Simulation summary

SrNi4Ga2 [I4/mcm] by DFT (r2SCAN) → reflectance at a wavelength of 450 nm 46 %, reflectance at a wavelength of 550 nm 52 %, reflectance at a wavelength of 633 nm 56 %, reflectance at a wavelength of 650 nm 56 %
BaCaZn3 [Cmcm] by DFT (r2SCAN) → reflectance at a wavelength of 450 nm 61 %, reflectance at a wavelength of 550 nm 71 %, reflectance at a wavelength of 633 nm 75 %, reflectance at a wavelength of 650 nm 75 %
tetragonal Ga9Y2Zr [P4/mmm] by DFT (r2SCAN) → reflectance at a wavelength of 450 nm 67 %, reflectance at a wavelength of 550 nm 67 %, reflectance at a wavelength of 633 nm 66 %, reflectance at a wavelength of 650 nm 66 %
rhombohedral IrMg2Zn3 [R-3m] by DFT (r2SCAN) → reflectance at a wavelength of 450 nm 50 %, reflectance at a wavelength of 550 nm 53 %, reflectance at a wavelength of 633 nm 54 %, reflectance at a wavelength of 650 nm 54 %
monoclinic AuBi2Pd8 [C2/m] by DFT (r2SCAN) → reflectance at a wavelength of 450 nm 57 %, reflectance at a wavelength of 550 nm 59 %, reflectance at a wavelength of 633 nm 62 %, reflectance at a wavelength of 650 nm 62 %
monoclinic Ca2S6Sc3 [C2/m] by DFT (r2SCAN) → reflectance at a wavelength of 450 nm 21 %, reflectance at a wavelength of 550 nm 17 %, reflectance at a wavelength of 633 nm 14 %, reflectance at a wavelength of 650 nm 13 %
monoclinic Au3InSn [P2_1/m] by DFT (r2SCAN) → reflectance at a wavelength of 450 nm 68 %, reflectance at a wavelength of 550 nm 73 %, reflectance at a wavelength of 633 nm 74 %, reflectance at a wavelength of 650 nm 74 %
tetragonal Ba2GaGe4Zn3 [P-4m2] by DFT (r2SCAN) → reflectance at a wavelength of 450 nm 56 %, reflectance at a wavelength of 550 nm 52 %, reflectance at a wavelength of 633 nm 52 %, reflectance at a wavelength of 650 nm 52 %
BaLaAu3 [Cmcm] by DFT (r2SCAN) → reflectance at a wavelength of 450 nm 43 %, reflectance at a wavelength of 550 nm 46 %, reflectance at a wavelength of 633 nm 47 %, reflectance at a wavelength of 650 nm 48 %
hexagonal Ge2Mn3Sr [P6_3/mmc] by DFT (r2SCAN) → reflectance at a wavelength of 450 nm 36 %, reflectance at a wavelength of 550 nm 41 %, reflectance at a wavelength of 633 nm 38 %, reflectance at a wavelength of 650 nm 38 %
Au5In2Ga [P1] by DFT (r2SCAN) → reflectance at a wavelength of 450 nm 74 %, reflectance at a wavelength of 550 nm 75 %, reflectance at a wavelength of 633 nm 77 %, reflectance at a wavelength of 650 nm 76 %
tetragonal Mg2Pt9W [P4/mmm] by DFT (r2SCAN) → reflectance at a wavelength of 450 nm 62 %, reflectance at a wavelength of 550 nm 65 %, reflectance at a wavelength of 633 nm 68 %, reflectance at a wavelength of 650 nm 68 %
cubic Ca3Rh4Si4 [I-43m] by DFT (r2SCAN) → reflectance at a wavelength of 450 nm 44 %, reflectance at a wavelength of 550 nm 45 %, reflectance at a wavelength of 633 nm 42 %, reflectance at a wavelength of 650 nm 44 %
tetragonal RuZnZr6 [I4/mmm] by DFT (r2SCAN) → reflectance at a wavelength of 450 nm 52 %, reflectance at a wavelength of 550 nm 61 %, reflectance at a wavelength of 633 nm 62 %, reflectance at a wavelength of 650 nm 62 %
La2Ni4AuGe3 [P-4m2] by DFT (r2SCAN) → reflectance at a wavelength of 450 nm 42 %, reflectance at a wavelength of 550 nm 53 %, reflectance at a wavelength of 633 nm 58 %, reflectance at a wavelength of 650 nm 58 %
orthorhombic Au5SbSr6 [Immm] by DFT (r2SCAN) → reflectance at a wavelength of 450 nm 31 %, reflectance at a wavelength of 550 nm 48 %, reflectance at a wavelength of 633 nm 49 %, reflectance at a wavelength of 650 nm 49 %